Simulation summary

According to r²SCAN+rVV10, a free-standing Hf0.5Zr0.5O2 slab (parent phase: tetragonal P42/nmc, orientation: (101), cation layers: 6) (indexed on a 3.6 × 3.6 × 5.2 Å cell, Hf and Zr in alternate planes, with 2 H2O taken up on each face, doped with 2 Gd for Hf and 1 O vacancy per 45 Å² cell, dopants in the second cation layer at the face with the higher vacuum level before doping) (remark: not checked against measurements; includes a lasting rearrangement of the host; includes a move of the O vacancy to the surface) has an effective coordination number averaged over Gd sites of 7.45, an average bond length d_avg at the Gd site of 2.349 Å, an average Bader charge of Gd of 2.13 e, a Gd–Gd nearest-neighbour separation of 3.61 Å, a nearest oxygen vacancy–gadolinium distance of 4.03 Å and an average bond vector change in regions remote from the dopants of 0.03 Å.